Computed values

Compound; Case; Functional; Remark; Thermodynamic charge-state transition energy (+1/-1) from the valence band top of InP [eV]; E_C − E_t (+1/-1, InP) [eV]; (+1/-1) charge transition level above the VBM of amorphous Al2O3 [eV]; Separation between the amorphous Al2O3 conduction-band edge and the +1/-1 trap level, E_C − E_t [eV]
H interstitial adjacent to the In-terminated InP(001)/Al2O3 interface; 6.1 Å into the InP from interface 2, the lower cation-terminated (001) face of InP against Al2O3, bonded to 1 P at charge +1, bonded to 1 In at charge -1; DFT-HSE06; "one site in one model; its depth differs with its charge; this method missed its lab check"; 1.30; 0.02; 2.55; 2.88